formula & symmetry & system & functional & remark & surface energy per unit area [J m-2] \\
\hline
(001) Mo₄TaTi surface & Cmmm & - & r2SCAN & - & 2.86 \\
(114) NiYP₂ surface & I-4m2 & nonmagnetic calculation & r2SCAN & - & 1.42 \\
LiCaMg3N3 & R3m & (0001) surface & r2SCAN+rVV10 & may be polar & 1.09 \\
(0001) Lu₄SeSI₄ surface & R-3m & - & r2SCAN+D4 & - & 0.09 \\